Computed values

Within TASK, an O vacancy with added F near the interface of orthorhombic Hf$_{0.5}$Zr$_{0.5}$O$_2$(100) on amorphous Al$_2$O$_3$ (0.0 Å into the amorphous Al2O3 from interface 1) (remark: one site in one model; shallow levels aren't counted) is found to have a q$_{stable}$ at E$_F$ = E$_{VBM}$ of orthorhombic Hf$_{0.5}$Zr$_{0.5}$O$_2$ of 1 e and a favored charge state at E$_F$ = E$_C$ of orthorhombic Hf$_{0.5}$Zr$_{0.5}$O$_2$ of -1 e.